Relaxed structures from a DFT study of interstitial H near the interface of HfO2 on Ge(001)

They can include metastable forms and reference structures, such as a clean host or a free molecule. Learned potentials proposed many of the starting structures, and made any amorphous part.

A periodic cell (Ge176H9Hf74O172, charge -1), relaxed in HSE06:
431
Lattice="11.3521 11.3521 0 -11.3521 11.3521 0 -0.0988 -0.4446 27.7928" pbc="T T T"
Ge -0.26 8.817 0.432
Ge -0.304 20.182 0.416
Ge 0.401 2.482 0.491
Ge -3.163 5.546 0.515
Ge -5.46 7.969 0.488
Ge 5.89 7.974 0.486
Ge 0.392 13.802 0.489
Ge -3.186 16.876 0.527
Ge -8.668 11.417 0.589
Ge 2.706 11.421 0.584
Ge 8.741 11.364 0.649
Ge 3.334 5.037 0.681
Ge -2.541 11.354 0.679
Ge -6.2 14.646 0.675
Ge 5.131 14.618 0.666
Ge 3.327 16.382 0.677
Ge -1.513 7.055 1.673
Ge -4.233 9.805 1.68
Ge 7.095 9.812 1.717
Ge -1.522 18.393 1.659
Ge 1.323 9.932 1.944
Ge 4.223 12.749 1.937
Ge -7.131 12.756 1.899
Ge 1.482 15.45 1.95
Ge 1.299 21.265 1.935
Ge -1.252 1.414 2.041
Ge 1.507 4.097 1.971
Ge 4.25 6.924 1.954
Ge 6.964 15.484 2.037
Ge 4.236 18.272 1.95
Ge -1.267 12.829 2.085
Ge -4.345 15.431 2.077
Ge -5.714 11.186 3.117
Ge -0.044 5.621 3.151
Ge -2.857 8.435 3.249
Ge 5.68 11.24 3.204
Ge -0.07 16.956 3.155
Ge -2.852 19.779 3.242
Ge 2.76 19.762 3.248
Ge -2.835 2.768 3.345
Ge 2.792 8.434 3.25
Ge -5.668 16.965 3.444
Ge -11.333 11.274 3.49
Ge 0.023 11.294 3.473
Ge -2.973 13.937 3.502
Ge -8.531 14.032 3.465
Ge 2.8 14.043 3.456
Ge 5.661 16.971 3.465
Ge -7.128 9.836 4.641
Ge -1.479 15.542 4.641
Ge 1.354 18.326 4.643
Ge -1.425 4.245 4.706
Ge 1.371 6.995 4.655
Ge -1.442 9.821 4.739
Ge 4.244 9.853 4.675
Ge 7.1 12.628 4.689
Ge 4.233 4.183 4.795
Ge -4.251 7.067 4.774
Ge 7.107 7.063 4.771
Ge 4.231 15.506 4.802
Ge -1.465 21.166 4.751
Ge -9.928 12.672 4.899
Ge 1.42 12.678 4.902
Ge -4.619 12.283 5.018
H -5.621 11.349 5.943
Ge 2.78 5.606 6.128
Ge -0.017 8.392 6.125
Ge -5.701 8.478 6.148
Ge 5.693 14.065 6.136
Ge -2.805 16.981 6.147
Ge 2.786 16.959 6.126
Ge -0.01 19.743 6.123
Ge -0.032 2.806 6.181
Ge -2.832 5.637 6.171
Ge 5.652 8.463 6.153
Ge -8.467 11.232 6.2
Ge -2.801 11.216 6.202
Ge 2.875 11.235 6.208
Ge 8.486 11.253 6.157
Ge -5.695 14.145 6.189
Ge -0.042 14.181 6.16
Ge -4.259 4.165 7.544
Ge -7.139 7.024 7.533
Ge 4.204 7.022 7.542
Ge -9.945 9.807 7.549
Ge -1.456 1.344 7.567
Ge 1.411 4.206 7.597
Ge -1.413 7.023 7.614
Ge -4.25 9.842 7.603
Ge 1.403 9.802 7.557
Ge 7.077 9.864 7.588
Ge -7.07 12.696 7.609
Ge -1.43 12.713 7.568
Ge 4.295 12.678 7.603
Ge -4.243 15.556 7.551
Ge 1.409 15.561 7.583
Ge -1.409 18.373 7.599
Ge -0.019 -0.11 8.95
Ge -5.72 5.583 8.937
Ge 5.634 5.593 8.946
Ge -2.844 2.783 8.998
Ge 2.832 2.761 8.996
Ge -0.001 5.601 9.024
Ge -8.553 8.403 8.999
Ge -2.834 8.448 9.031
Ge 2.793 8.401 9.007
Ge 8.524 8.468 9.002
Ge -0.017 11.246 8.955
Ge -5.657 11.261 9.012
Ge 5.69 11.261 9.033
Ge -2.846 14.136 8.992
Ge 2.844 14.122 8.976
Ge 0.002 16.956 9.02
Ge 1.39 1.319 10.339
Ge -4.287 6.992 10.336
Ge 7.062 7.021 10.323
Ge 1.408 12.667 10.329
Ge -1.386 4.161 10.43
Ge 4.228 4.206 10.431
Ge -7.121 9.833 10.372
Ge 4.223 9.829 10.383
Ge -4.241 12.7 10.409
Ge 7.114 12.704 10.418
Ge -1.384 15.513 10.42
Ge 4.233 15.556 10.432
Ge 1.367 7.026 10.48
Ge -1.4 9.868 10.476
Ge 9.95 9.874 10.472
Ge 1.373 18.38 10.471
Ge -2.825 5.655 11.746
Ge -8.557 11.264 11.749
Ge -2.82 17.023 11.723
Ge 0.024 2.67 11.827
Ge -5.725 8.374 11.754
Ge 5.632 8.382 11.76
Ge 2.794 11.266 11.759
Ge 0.034 14.025 11.814
Ge -5.68 14.103 11.802
Ge 5.672 14.103 11.812
Ge 2.748 5.571 11.884
Ge -2.777 11.367 11.873
Ge 8.577 11.367 11.878
Ge 2.747 16.923 11.881
Ge 0.001 8.46 11.973
Ge 0.004 19.812 11.962
Ge -4.081 4.078 13.115
Ge -4.305 9.903 13.062
Ge 7.049 9.909 13.068
Ge -4.078 15.441 13.088
Ge -7.156 6.98 13.241
Ge 4.199 6.98 13.239
Ge -7.194 12.717 13.159
Ge 4.155 12.719 13.165
Ge 1.326 4.132 13.303
Ge -1.461 6.998 13.342
Ge -9.884 9.925 13.333
Ge 1.464 9.927 13.343
Ge 1.326 15.486 13.299
Ge -1.457 18.351 13.331
Ge -1.324 1.339 13.42
Ge -1.319 12.692 13.409
Ge -5.445 5.638 14.299
Ge -5.436 16.991 14.29
Ge -5.852 11.167 14.425
Ge 5.502 11.173 14.428
Ge -0.547 5.084 14.526
Ge -3.166 8.361 14.545
Ge 8.196 8.361 14.537
Ge -0.549 16.438 14.52
Ge -2.262 3.289 14.588
Ge -8.18 8.734 14.633
Ge 3.18 8.737 14.627
Ge -2.266 14.646 14.565
Ge 2.613 2.528 14.687
O -4.573 7.209 14.697
O 6.788 7.209 14.689
Ge 2.609 13.886 14.689
Ge 0.259 0.076 14.908
Ge 0.253 11.435 14.918
O -6.989 10.008 15.216
O 4.37 10.01 15.214
O 1.473 1.327 15.517
O 1.468 12.688 15.521
H -5.036 11.821 15.557
H 6.316 11.831 15.558
H -0.105 16.691 15.949
O -5.486 5.191 16.006
H -0.101 5.335 15.955
O -5.473 16.537 15.995
O -7.845 14.182 16.132
O 3.511 14.192 16.128
O 2.606 8.437 16.227
O -3.368 8.807 16.249
O 8.002 8.801 16.243
O -2.725 14.372 16.246
O 2.588 19.796 16.232
O -2.699 3.02 16.278
O -0.467 10.775 16.345
O 10.895 10.762 16.331
O 3.011 5.613 16.367
O 2.999 16.973 16.37
O -2.89 5.931 16.676
O -2.884 17.282 16.673
Hf 6.583 7.102 16.841
Hf -4.779 7.108 16.851
O 0.037 7.882 16.997
O 0.014 19.237 17.01
O -6.388 8.079 17.163
O 4.979 8.082 17.155
O -7.034 11.892 17.346
O 4.315 11.891 17.34
Hf 1.829 6.884 17.423
Hf 1.816 18.239 17.43
Hf -3.888 4.173 17.465
Hf -7.334 9.811 17.549
Hf 4.021 9.806 17.544
O -9.277 10.639 17.534
O 2.076 10.639 17.51
O -3.265 11.832 17.519
O 8.081 11.843 17.506
O -5.597 14.368 17.509
O 5.757 14.371 17.508
Hf -3.886 15.521 17.457
Hf 3.962 4.377 17.562
Hf 3.957 15.733 17.56
Hf -8.941 12.648 17.726
Hf 2.407 12.645 17.728
O 0.252 5.621 17.915
O 0.244 16.973 17.915
Hf 0.251 9.683 18.038
Hf -5.147 12.449 17.979
Hf 6.2 12.447 17.967
Hf 0.241 21.039 18.042
O 2.19 3.315 18.123
O 2.183 14.667 18.117
Hf -1.527 6.684 18.168
Hf -3.189 9.803 18.172
Hf 8.165 9.808 18.154
O -5.263 10.285 18.198
O 6.099 10.285 18.186
Hf -1.534 18.045 18.176
O 5.819 5.617 18.344
O -5.535 5.619 18.354
Hf -1.635 1.536 18.54
O -3.786 7.709 18.528
O 7.58 7.704 18.519
O 0.479 1.205 18.579
O 0.473 12.549 18.582
Hf -1.634 12.874 18.56
O -1.511 8.596 18.741
O -1.511 19.954 18.786
O 2.785 5.654 18.901
O 1.866 8.307 18.882
O -1.512 10.87 18.928
O 9.847 10.88 18.873
O 2.779 17.01 18.9
O 1.837 19.658 18.9
O -0.919 3.469 18.972
O -3.057 5.251 18.964
O -3.34 14.055 18.958
O 8.015 14.062 18.968
O -0.92 14.812 18.973
O -3.056 16.597 18.959
Hf 0.885 4.255 19.296
Hf 0.881 15.606 19.294
O -7.42 9.862 19.564
O 3.949 9.871 19.558
O -8.484 12.47 19.761
O 2.866 12.469 19.758
Hf -4.597 6.438 19.928
O -5.626 12.318 19.87
O 5.733 12.318 19.86
O -7.115 15.108 19.883
O 4.23 15.108 19.873
Hf -4.595 17.789 19.919
O 0.664 10.217 20.021
O 0.608 21.567 20.048
O -3.646 10.177 20.142
O 7.73 10.178 20.126
O -1.134 6.134 20.172
O -1.131 17.471 20.174
Hf -2.309 4.032 20.465
O -5.405 8.16 20.528
O 5.95 8.159 20.511
Hf -2.304 15.387 20.464
O -1.302 1.373 20.614
Hf -5.648 10.237 20.573
Hf 5.729 10.239 20.572
O -1.314 12.738 20.634
Hf 0.984 0.847 20.662
Hf -8.951 9.094 20.749
Hf 2.418 9.104 20.734
Hf 0.979 12.191 20.668
O 1.232 2.868 20.831
O 1.227 14.217 20.829
Hf 3.386 5.432 20.855
Hf -6.938 13.439 20.915
Hf 4.414 13.435 20.901
Hf 3.385 16.781 20.854
O 1.23 5.435 21.01
Hf -1.857 10.445 21.031
Hf 9.54 10.421 20.987
O 1.232 16.783 21.01
O -3.529 5.438 21.329
O 3.337 7.355 21.336
O -3.522 16.802 21.322
O 3.332 18.705 21.341
O -6.003 5.782 21.471
O 5.353 5.782 21.467
O -0.914 3.923 21.914
Hf -0.378 6.745 21.931
O -1.832 8.602 21.91
O -0.917 15.281 21.927
Hf -0.381 18.092 21.937
O -1.819 19.944 21.903
O -3.304 3.028 22.046
O -7.184 9.552 22.033
O 4.175 9.559 22.02
O -9.341 10.835 21.992
O 2.016 10.837 21.993
O -3.308 14.391 22.04
O 0.886 8.322 22.107
O 0.884 19.673 22.127
O -5.934 11.673 22.236
O 5.421 11.681 22.22
O -0.431 11.221 22.347
Hf -6.203 7.76 22.407
Hf 5.154 7.771 22.396
O 10.911 11.229 22.354
O -3.002 11.529 22.396
O 8.362 11.513 22.364
O 3.028 4.39 22.535
O -8.151 13.101 22.484
O 3.206 13.101 22.477
O -6.02 14.495 22.523
O 5.33 14.496 22.501
O 3.031 15.739 22.534
Hf 1.002 3.895 22.627
Hf 1.007 15.245 22.624
Hf -1.693 1.863 22.748
O -4.608 9.218 22.749
O 6.744 9.238 22.713
Hf -4.596 4.503 22.764
Hf -1.701 13.237 22.769
Hf -4.594 15.868 22.755
Hf -7.718 11.231 23.301
Hf 3.646 11.229 23.295
O 0.337 2.068 23.403
O -1.82 6.447 23.352
O -4.599 6.699 23.372
O 6.757 6.728 23.357
Hf 0.612 9.871 23.434
O 0.336 13.42 23.404
O -1.817 17.801 23.362
Hf 0.596 21.231 23.445
O 0.639 5.73 23.516
O 0.647 17.079 23.514
Hf 8.376 8.21 23.639
Hf -2.974 8.202 23.651
Hf 6.794 11.164 23.738
Hf -4.575 11.144 23.767
Hf -7.51 14.572 23.986
Hf 3.847 14.559 23.975
O -6.758 7.494 24.334
O 4.597 7.5 24.323
O 2.45 9.848 24.282
O -8.92 9.863 24.299
O -1.826 3.406 24.422
O -1.005 9.051 24.426
O -1.854 14.751 24.431
O -1.023 20.422 24.431
O -6.363 10.439 24.631
O 5.003 10.439 24.615
O -1.976 12.32 24.637
O 9.298 12.336 24.619
O 1.857 3.699 24.668
O -3.982 4.561 24.72
O 1.863 15.043 24.668
O -4.003 15.968 24.696
O 4.85 4.742 24.8
O -4.556 12.939 24.802
O 6.73 12.974 24.755
O 4.875 16.082 24.775
O -3.356 9.894 24.892
O 7.975 9.896 24.878
O -8.254 12.76 24.919
O 3.101 12.751 24.91
Hf -1.997 5.384 25.059
O -11.061 11.211 25.125
O 0.329 11.184 25.126
Hf -2.023 16.738 25.069
Hf 1.121 1.726 25.245
Hf 1.124 13.065 25.242
Hf -5.28 6.305 25.289
Hf 6.074 6.316 25.279
Hf 1.443 5.731 25.449
Hf 1.434 17.075 25.447
O -3.235 7.008 25.457
O -3.237 18.38 25.454
Hf -7.696 8.86 25.569
Hf 3.674 8.868 25.562
Hf -1.599 10.604 25.593
Hf 9.717 10.631 25.585
Hf 8.263 13.78 25.646
O 2.186 7.523 25.693
Hf -3.018 13.713 25.705
O 2.17 18.871 25.689
O -0.366 5.743 26.144
O -0.373 17.078 26.143
O 5.24 7.826 26.648
O -0.176 2.469 26.659
O -6.125 7.811 26.653
O -0.201 13.779 26.653
O -2.729 4.127 26.943
O 2.55 4.958 26.94
H 0.323 7.997 26.919
O -2.749 15.476 26.938
O 2.573 16.309 26.925
H 0.274 19.377 26.897
O -2.797 11.911 27.002
O 8.501 11.937 26.986
H -5.855 13.811 27.044
H 5.502 13.772 27.047
O -7.996 9.945 27.235
O 3.384 9.956 27.23
O -4.651 6.062 27.608
O -1.459 9.751 27.585
O 9.841 9.769 27.576
O -9.811 12.23 27.58
O 1.581 12.246 27.573
O -4.65 17.424 27.61
